According to DFT-HSE06, D019 Co3Mo [No. 194] ((0001) plane strained biaxially by +1%) (remark: doubtful: a reported test of magnetic order or of stability may not show what is said of it) has a magnetic moment of 0.68 μB per atom.

According to DFT-PBEsol, AlB5V4 [No. 38] (at 4.5 GPa) has a density of states within about 0.2 eV of the Fermi level of 0.459 states/eV per atom.

According to HSE06+D3, C18H10Cl2As2 [No. 14] has a density of 1.814 g/cm³, a mean distance to the nearest neighbour of 1.274 Å, a lattice constant a of 14.46 Å, a lattice constant b of 7.529 Å, a lattice constant c of 7.532 Å and a β of the conventional cell of 93.69 °.

According to DFT-PBEsol, Al4CaGe2Ni [No. 166] has a density of states within about 0.2 eV of the Fermi level of 0.365 states/eV per atom.

At the DFT-r2SCAN level, Lu3FeO6 [Cmc21] (on the lattice of La3FeO6) shows a mean distance to the nearest neighbour of 2.102 Å and a mean distance from the Lu site to its 7 nearest neighbours of 2.506 Å.

According to PET-OMat-S (machine-learned potential), Mo6NiTa2 [No. 12] (remark: without LO-TO splitting) has a highest zone-center phonon of 248 cm⁻¹.

At the BEEF-vdW level, BiInOS2 [No. 129] (remark: without LO-TO splitting) shows a highest zone-center phonon of 452 cm⁻¹.

According to EV93, Mg2AgO6Br [R3] (on the lattice of Mg2AgO6I) has a reflectance at 589 nm of 25.75 %, a refractive index at 589 nm of 2.537, an extinction coefficient at 589 nm of 1.075, a refractive index at 193 nm of 1.002 and an extinction coefficient at 193 nm of 1.608.

At the HSE06+D3(BJ) level, Bi4Br2O6Sr [No. 139] shows a bulk modulus of 57 GPa.

At the GW (G0W0 from LDA) level, HfO6SrTe [No. 149] shows a calculated smallest direct gap of 5.298 eV.

At the PET-OMat-S+D3(BJ) (machine-learned potential) level, ordered Al0.125Sc0.75In0.125N [No. 12] (remark: without LO-TO splitting) shows a highest zone-center phonon of 649 cm⁻¹.

At the revTPSS level, CaPdAl6 [P4/mmm] shows a reflectance at 589 nm of 61.96 %, a refractive index at 589 nm of 3.789, an extinction coefficient at 589 nm of 4.112, a refractive index at 193 nm of 0.737 and an extinction coefficient at 193 nm of 1.875.